Computed values

We ran PBEsol on SnSi3O8 in C2 (+1.5% equibiaxial strain in (001)) (remark: without LO-TO splitting) and found that its highest Γ-point phonon frequency is 1171 cm-1.
When Na3InCl6 in R3 is calculated with PET-OMat-S (machine-learned potential), the mean atomic volume is 26.1 A^3/atom.
We ran MACE-MPA-0 (machine-learned potential) on BeCdHgS3 in P3m1 and found that its bulk modulus is 58 GPa.
We ran rVV10 on CI4 in C2/c (at 8 GPa) and found that its computed energy gap is 0.25 eV.
When AgInTeSe in Pc (P1 atomic arrangement with 50% mixed pairs) is calculated with MACE-MPA-0 (machine-learned potential), the ΔEf is -0.37 eV/atom.
We ran SG4 on PdPb3P4 in I-42m and found that its DOS near EF (about ±0.2 eV) is 0.246 states/eV per atom.
When La4SbP2Se in P2/m (with the lattice vectors of La4AsP2Se) is calculated with PBEsol, the DOS near EF (about ±0.2 eV) is 0.305 states/eV per atom.
When LaCu2O4 in I41/a is calculated with PBEsol, the elastic stiffness constant C13 is 124.8 GPa, the elastic stiffness constant C33 is 351.4 GPa, the elastic stiffness constant C44 is 47.16 GPa, the maximum site-projected spin moment is 0.233 μB, the Poisson's ratio (Voigt–Reuss–Hill average) is 0.369 and the aggregate compressional wave velocity VP is 5.707 km s⁻¹.
We ran SevenNet-l3i5 (machine-learned potential) on perovskite KYbF3 (remark: without LO-TO splitting) and found that its highest Γ-point phonon frequency is 391 cm-1.
When Ba2Ir3O8 in C2/m (+2.4% biaxial strain in the (001) plane, other dimensions held) is calculated with r²SCAN, the computed energy gap is 0.00 eV.
We ran LDA on C5H5BrNO4Re in P-1 (under 2 GPa) and found that its computed direct gap Eg,dir is 2.899 eV.
We ran rVV10 on In2Ga2PSb3 in P3m1 and found that its mean atomic volume is 31.4 A^3/atom.
We ran MACE-MPA-0 (machine-learned potential) on CsGeSbCl6 in P312 and found that its mean atomic volume is 38.6 A^3/atom.
When C20Cl14N4 in P-1 (under 3 GPa) is calculated with r²SCAN+D3(BJ), the CBM effective mass is 1.68 mₑ.
When Mg4SnSiO8 in P3m1 (-1% uniaxial strain along [1-100]) is calculated with PET-OMAD-S (machine-learned potential), the mean atomic volume is 11.3 A^3/atom.
When Cd4Zn2S3Te3 in Cm (+0.5% biaxial strain in the (001) plane) is calculated with PET-OMat-S (machine-learned potential), the E_strain is 0.391 meV/atom and the average of the two in-plane principal stresses (tension taken as positive) is 0.437 GPa.